DFT results

According to r²SCAN, triclinic Cu3AuF8 [P-1, no. 2] has a shear modulus of elasticity of 14.1 GPa, an elastic modulus of 35.9 GPa, a Poisson's ratio of 0.28, a density ρ of 5.58 g/cm3, a hydrostatic bulk modulus of 16.8 GPa and a universal anisotropy of 6.2.

According to r²SCAN, WPt4 [I4/m] has a shear modulus of elasticity of 114 GPa, an elastic modulus of 304 GPa, a Poisson's ratio of 0.33, a density ρ of 21 g/cm3, a hydrostatic bulk modulus of 297 GPa and a universal anisotropy of 0.55.

At the r²SCAN level, rhombohedral CaScAu4Zn2 [R-3m, no. 166] shows a shear modulus of elasticity of 23.1 GPa, an elastic modulus of 62.7 GPa, a Poisson's ratio of 0.36, a density ρ of 11 g/cm3, a hydrostatic bulk modulus of 65.0 GPa and a universal anisotropy of 2.5.

At the r²SCAN+rVV10 level, triclinic C14H26NiO6 [P-1, no. 2] shows a shear modulus of elasticity of 6.9 GPa, an elastic modulus of 17.5 GPa, a Poisson's ratio of 0.28, a density ρ of 1.53 g/cm3, a hydrostatic bulk modulus of 12.9 GPa and a universal anisotropy of 2.6.

At the r²SCAN level, tetragonal Y3RuAu2 [P4/mmm, no. 123] shows a shear modulus of elasticity of 38.7 GPa, an elastic modulus of 103 GPa, a Poisson's ratio of 0.33, a density ρ of 9.65 g/cm3, a hydrostatic bulk modulus of 102 GPa and a universal anisotropy of 0.03.

At the r²SCAN level, tetragonal LaMg2Ag2 [I4/mmm, no. 139] shows a shear modulus of elasticity of 13.5 GPa, an elastic modulus of 37.5 GPa, a Poisson's ratio of 0.39, a density ρ of 5.60 g/cm3, a hydrostatic bulk modulus of 55.5 GPa and a universal anisotropy of 2.9.

According to r²SCAN, Sr2Pd4Zn3Ga [P-4m2] has a shear modulus of elasticity of 21.0 GPa, an elastic modulus of 58.2 GPa, a Poisson's ratio of 0.38, a density ρ of 7.32 g/cm3, a hydrostatic bulk modulus of 82.6 GPa and a universal anisotropy of 0.75.

At the r²SCAN+rVV10 level, LaYSe3 [Pnma] shows a shear modulus of elasticity of 33.7 GPa, an elastic modulus of 87.3 GPa, a Poisson's ratio of 0.29, a density ρ of 5.89 g/cm3, a hydrostatic bulk modulus of 70.2 GPa and a universal anisotropy of 0.52.

According to r²SCAN, tetragonal Sc2Ni3IrSi4 [P-4m2, no. 115] has a shear modulus of elasticity of 77.7 GPa, an elastic modulus of 203 GPa, a Poisson's ratio of 0.31, a density ρ of 6.76 g/cm3, a hydrostatic bulk modulus of 174 GPa and a universal anisotropy of 0.22.

At the r²SCAN level, hexagonal SnV3S6 [P6_3/mcm, no. 193] shows a shear modulus of elasticity of 39.9 GPa, an elastic modulus of 95.9 GPa, a Poisson's ratio of 0.20, a density ρ of 3.90 g/cm3, a hydrostatic bulk modulus of 52.5 GPa and a universal anisotropy of 0.48.

At the r²SCAN level, tetragonal HfPd5Sb [P4/mmm, no. 123] shows a shear modulus of elasticity of 50.4 GPa, an elastic modulus of 136 GPa, a Poisson's ratio of 0.35, a density ρ of 11.4 g/cm3, a hydrostatic bulk modulus of 155 GPa and a universal anisotropy of 0.58.

At the r²SCAN level, monoclinic Hf4GeSb7 [Pm, no. 6] shows a shear modulus of elasticity of 58.8 GPa, an elastic modulus of 146 GPa, a Poisson's ratio of 0.25, a density ρ of 9.82 g/cm3, a hydrostatic bulk modulus of 96.0 GPa and a universal anisotropy of 0.29.

According to r²SCAN, Ba2Pt2Ga [C2/c] has a shear modulus of elasticity of 23.7 GPa, an elastic modulus of 63.1 GPa, a Poisson's ratio of 0.33, a density ρ of 9.46 g/cm3, a hydrostatic bulk modulus of 61.2 GPa and a universal anisotropy of 0.24.

At the r²SCAN+rVV10 level, triclinic C6H15BaO13P3 [P-1, no. 2] shows a shear modulus of elasticity of 10.9 GPa, an elastic modulus of 29.0 GPa, a Poisson's ratio of 0.33, a density ρ of 2.31 g/cm3, a hydrostatic bulk modulus of 26.7 GPa and a universal anisotropy of 1.2.

At the r²SCAN level, monoclinic Ti3MoB4 [Pm, no. 6] shows a shear modulus of elasticity of 205 GPa, an elastic modulus of 480 GPa, a Poisson's ratio of 0.17, a density ρ of 5.64 g/cm3, a hydrostatic bulk modulus of 243 GPa and a universal anisotropy of 0.09.

According to r²SCAN, tetragonal Mg5Au4Sn [P4/mmm, no. 123] has a shear modulus of elasticity of 20.8 GPa, an elastic modulus of 57.2 GPa, a Poisson's ratio of 0.38, a density ρ of 9.12 g/cm3, a hydrostatic bulk modulus of 76.1 GPa and a universal anisotropy of 1.0.